First-principles data

Q: What does DFT (PBEsol) give for monoclinic La<sub>2</sub>Pd<sub>3</sub>PtAgGa<sub>3</sub> (Cm, #8)?
A: The minimum first-shell coordination distance d<sub>min</sub> of Pt is 2.502 Å and the longest Pt bond length in the first coordination shell is 3.081 Å.